Computed values

r2SCAN+rVV10 predicts that BaRhSb$_{2}$ [Cmcm] has a Ba 5d contribution to N(E$_{F}$) in states per eV per Ba atom of 0.26, a Rh 4d contribution to N(E$_{F}$) in states per eV per Rh atom of 0.57, a Sb 5s contribution to N(E$_{F}$) in states per eV per Sb atom of 0.053 and a Sb 5p contribution to N(E$_{F}$) in states per eV per Sb atom of 0.35.

r2SCAN gives YCoGe3 [Cmmm] an Y 4d contribution to N(E$_{F}$) in states per eV per Y atom of 0.56, a Co 3d contribution to N(E$_{F}$) in states per eV per Co atom of 1.09, a Ge 4s contribution to N(E$_{F}$) in states per eV per Ge atom of 0.025 and a Ge 4p contribution to N(E$_{F}$) in states per eV per Ge atom of 0.24.

r2SCAN predicts that LaRhCN [P4/nmm] has a La 5d contribution to N(E$_{F}$) in states per eV per La atom of 0.41, a La 4f contribution to N(E$_{F}$) in states per eV per La atom of 0.098, a Rh 4d contribution to N(E$_{F}$) in states per eV per Rh atom of 0.36, a C 2p contribution to N(E$_{F}$) in states per eV per C atom of 0.15 and a N 2p contribution to N(E$_{F}$) in states per eV per N atom of 0.085.

r2SCAN predicts that Y$_{3}$S$_{4}$ [Cmmm] has an Y 4d contribution to N(E$_{F}$) in states per eV per Y atom of 0.45 and a S 3p contribution to N(E$_{F}$) in states per eV per S atom of 0.042.

r2SCAN gives La$_{5}$RuIn [P4/mmm] a La 5d contribution to N(E$_{F}$) in states per eV per La atom of 1.02, a La 4f contribution to N(E$_{F}$) in states per eV per La atom of 0.12, a Ru 4d contribution to N(E$_{F}$) in states per eV per Ru atom of 0.39, an In 5s contribution to N(E$_{F}$) in states per eV per In atom of 0.007 and an In 5p contribution to N(E$_{F}$) in states per eV per In atom of 0.26.

r2SCAN predicts that CoNiRhPt [I$\bar{4}$m2] has a Co 3d contribution to N(E$_{F}$) in states per eV per Co atom of 0.67, a Ni 3d contribution to N(E$_{F}$) in states per eV per Ni atom of 0.65, a Rh 4d contribution to N(E$_{F}$) in states per eV per Rh atom of 0.64 and a Pt 5d contribution to N(E$_{F}$) in states per eV per Pt atom of 0.44.

r2SCAN gives BaTaS$_{3}$ [P6$_{3}$/mmc] a Ba 5d contribution to N(E$_{F}$) in states per eV per Ba atom of 0.14, a Ta 5d contribution to N(E$_{F}$) in states per eV per Ta atom of 0.66 and a S 3p contribution to N(E$_{F}$) in states per eV per S atom of 0.094.

r2SCAN predicts that Hf5Sn3O [P63/mcm] has a Hf 5d contribution to N(E$_{F}$) in states per eV per Hf atom of 0.73, a Sn 5s contribution to N(E$_{F}$) in states per eV per Sn atom of 0.007, a Sn 5p contribution to N(E$_{F}$) in states per eV per Sn atom of 0.094 and an O 2p contribution to N(E$_{F}$) in states per eV per O atom of 0.10.

r2SCAN gives Mg$_{5}$AgAl [C2/c] an Ag 4d contribution to N(E$_{F}$) in states per eV per Ag atom of 0.039 and an Al 3p contribution to N(E$_{F}$) in states per eV per Al atom of 0.42.

r2SCAN gives Sc2CoAs [Amm2] a Sc 3d contribution to N(E$_{F}$) in states per eV per Sc atom of 0.23, a Co 3d contribution to N(E$_{F}$) in states per eV per Co atom of 0.35, an As 4s contribution to N(E$_{F}$) in states per eV per As atom of 0.004 and an As 4p contribution to N(E$_{F}$) in states per eV per As atom of 0.12.

r2SCAN gives SrLaAu$_{2}$ [P4/mmm] a Sr 4d contribution to N(E$_{F}$) in states per eV per Sr atom of 0.71, a La 5d contribution to N(E$_{F}$) in states per eV per La atom of 1.05, a La 4f contribution to N(E$_{F}$) in states per eV per La atom of 0.16 and an Au 5d contribution to N(E$_{F}$) in states per eV per Au atom of 0.089.

r2SCAN predicts that SrPtAgAl$_{5}$ [Imm2] has a Sr 4d contribution to N(E$_{F}$) in states per eV per Sr atom of 0.26, a Pt 5d contribution to N(E$_{F}$) in states per eV per Pt atom of 0.16, an Ag 4d contribution to N(E$_{F}$) in states per eV per Ag atom of 0.050 and an Al 3p contribution to N(E$_{F}$) in states per eV per Al atom of 0.24.

r2SCAN gives Sc5Pd2Bi [I4/mcm] a Sc 3d contribution to N(E$_{F}$) in states per eV per Sc atom of 0.80, a Pd 4d contribution to N(E$_{F}$) in states per eV per Pd atom of 0.085, a Bi 6s contribution to N(E$_{F}$) in states per eV per Bi atom of 0.010 and a Bi 6p contribution to N(E$_{F}$) in states per eV per Bi atom of 0.092.

r2SCAN gives Mg$_{4}$NiBi [C2/c] a Ni 3d contribution to N(E$_{F}$) in states per eV per Ni atom of 0.33, a Bi 6s contribution to N(E$_{F}$) in states per eV per Bi atom of 0.022 and a Bi 6p contribution to N(E$_{F}$) in states per eV per Bi atom of 0.26.

r2SCAN predicts that BaPt$_{2}$Zn$_{9}$ [I4$_{1}$/amd] has a Ba 5d contribution to N(E$_{F}$) in states per eV per Ba atom of 1.03, a Pt 5d contribution to N(E$_{F}$) in states per eV per Pt atom of 0.27 and a Zn 3d contribution to N(E$_{F}$) in states per eV per Zn atom of 0.009.

r2SCAN predicts that Ti9ZnBi2 [P4/mmm] has a Ti 3d contribution to N(E$_{F}$) in states per eV per Ti atom of 0.97, a Zn 3d contribution to N(E$_{F}$) in states per eV per Zn atom of 0.020, a Bi 6s contribution to N(E$_{F}$) in states per eV per Bi atom of 0.010 and a Bi 6p contribution to N(E$_{F}$) in states per eV per Bi atom of 0.12.

r2SCAN gives Zr$_{3}$Co$_{7}$Ni$_{2}$ [R$\bar{3}$m] a Zr 4d contribution to N(E$_{F}$) in states per eV per Zr atom of 0.51, a Co 3d contribution to N(E$_{F}$) in states per eV per Co atom of 0.50 and a Ni 3d contribution to N(E$_{F}$) in states per eV per Ni atom of 0.27.

r2SCAN predicts that TmNiGa [Pnma] has a Tm 5d contribution to N(E$_{F}$) in states per eV per Tm atom of 0.53, a Ni 3d contribution to N(E$_{F}$) in states per eV per Ni atom of 0.40, a Ga 4s contribution to N(E$_{F}$) in states per eV per Ga atom of 0.034 and a Ga 4p contribution to N(E$_{F}$) in states per eV per Ga atom of 0.52.

r2SCAN gives LaPd$_{6}$B [R$\bar{3}$m] a La 5d contribution to N(E$_{F}$) in states per eV per La atom of 0.43, a La 4f contribution to N(E$_{F}$) in states per eV per La atom of 0.030, a Pd 4d contribution to N(E$_{F}$) in states per eV per Pd atom of 0.18 and a B 2p contribution to N(E$_{F}$) in states per eV per B atom of 0.28.

r2SCAN predicts that Pd9AuSn2 [P4/mmm] has a Pd 4d contribution to N(E$_{F}$) in states per eV per Pd atom of 0.70, an Au 5d contribution to N(E$_{F}$) in states per eV per Au atom of 0.31, a Sn 5s contribution to N(E$_{F}$) in states per eV per Sn atom of 0.15 and a Sn 5p contribution to N(E$_{F}$) in states per eV per Sn atom of 0.31.

r2SCAN+rVV10 gives YSnBi [Cmcm] an Y 4d contribution to N(E$_{F}$) in states per eV per Y atom of 0.40, a Sn 5s contribution to N(E$_{F}$) in states per eV per Sn atom of 0.018, a Sn 5p contribution to N(E$_{F}$) in states per eV per Sn atom of 0.20, a Bi 6s contribution to N(E$_{F}$) in states per eV per Bi atom of 0.041 and a Bi 6p contribution to N(E$_{F}$) in states per eV per Bi atom of 0.30.

r2SCAN predicts that Ta$_{3}$V$_{2}$Mo [Cmmm] has a Ta 5d contribution to N(E$_{F}$) in states per eV per Ta atom of 0.61, a V 3d contribution to N(E$_{F}$) in states per eV per V atom of 0.95 and a Mo 4d contribution to N(E$_{F}$) in states per eV per Mo atom of 0.51.

r2SCAN predicts that HfZr$_{3}$Cu$_{2}$ [P4/mmm] has a Hf 5d contribution to N(E$_{F}$) in states per eV per Hf atom of 0.60, a Zr 4d contribution to N(E$_{F}$) in states per eV per Zr atom of 1.05 and a Cu 3d contribution to N(E$_{F}$) in states per eV per Cu atom of 0.14.

r2SCAN+rVV10 predicts that Tl$_{3}$Ag$_{2}$PaSe$_{6}$ [C2/m] has a Tl 6s contribution to N(E$_{F}$) in states per eV per Tl atom of 0.15, a Tl 6p contribution to N(E$_{F}$) in states per eV per Tl atom of 0.11, an Ag 4d contribution to N(E$_{F}$) in states per eV per Ag atom of 0.34, a Pa 6d contribution to N(E$_{F}$) in states per eV per Pa atom of 0.16, a Pa 5f contribution to N(E$_{F}$) in states per eV per Pa atom of 0.48 and a Se 4p contribution to N(E$_{F}$) in states per eV per Se atom of 0.53.

r2SCAN+U predicts that DyNiO$_{3}$ [Pnma] has a Dy 5d contribution to N(E$_{F}$) in states per eV per Dy atom of 0.013, a Ni 3d contribution to N(E$_{F}$) in states per eV per Ni atom of 0.18 and an O 2p contribution to N(E$_{F}$) in states per eV per O atom of 0.13.

r2SCAN gives Ca$_{3}$Cu$_{2}$Ga$_{4}$ [C2/m] a Ca 3d contribution to N(E$_{F}$) in states per eV per Ca atom of 0.34, a Cu 3d contribution to N(E$_{F}$) in states per eV per Cu atom of 0.11, a Ga 4s contribution to N(E$_{F}$) in states per eV per Ga atom of 0.026 and a Ga 4p contribution to N(E$_{F}$) in states per eV per Ga atom of 0.53.

r2SCAN predicts that La$_{2}$AuZn [Pmma] has a La 5d contribution to N(E$_{F}$) in states per eV per La atom of 1.11, a La 4f contribution to N(E$_{F}$) in states per eV per La atom of 0.12, an Au 5d contribution to N(E$_{F}$) in states per eV per Au atom of 0.090 and a Zn 3d contribution to N(E$_{F}$) in states per eV per Zn atom of 0.016.

r2SCAN gives Ag4Au4Al [I4/mmm] an Ag 4d contribution to N(E$_{F}$) in states per eV per Ag atom of 0.048, an Au 5d contribution to N(E$_{F}$) in states per eV per Au atom of 0.073 and an Al 3p contribution to N(E$_{F}$) in states per eV per Al atom of 0.44.

r2SCAN predicts that ScRh6As4 [P-6m2] has a Sc 3d contribution to N(E$_{F}$) in states per eV per Sc atom of 0.65, a Rh 4d contribution to N(E$_{F}$) in states per eV per Rh atom of 0.59, an As 4s contribution to N(E$_{F}$) in states per eV per As atom of 0.023 and an As 4p contribution to N(E$_{F}$) in states per eV per As atom of 0.25.

r2SCAN predicts that Mg$_{4}$Pd$_{5}$Bi [P4/mmm] has a Pd 4d contribution to N(E$_{F}$) in states per eV per Pd atom of 0.18, a Bi 6s contribution to N(E$_{F}$) in states per eV per Bi atom of 0.073 and a Bi 6p contribution to N(E$_{F}$) in states per eV per Bi atom of 0.53.

r2SCAN predicts that NaCuZrTeSe2 [Cmcm] has a Cu 3d contribution to N(E$_{F}$) in states per eV per Cu atom of 0.011, a Zr 4d contribution to N(E$_{F}$) in states per eV per Zr atom of 0.20, a Te 5s contribution to N(E$_{F}$) in states per eV per Te atom of 0.001, a Te 5p contribution to N(E$_{F}$) in states per eV per Te atom of 0.028 and a Se 4p contribution to N(E$_{F}$) in states per eV per Se atom of 0.016.

r2SCAN gives La$_{3}$MgRh$_{8}$ [R3m] a La 5d contribution to N(E$_{F}$) in states per eV per La atom of 0.37, a La 4f contribution to N(E$_{F}$) in states per eV per La atom of 0.039 and a Rh 4d contribution to N(E$_{F}$) in states per eV per Rh atom of 0.70.